First-principles data

When gaseous HfF2(OH)2 (name: difluorodihydroxohafnium) is calculated with CCSD(T)//ωB97X-D3(BJ) (remark: not checked against measurements; the ion is at best metastable), the VDE of the anion is 1.61 eV.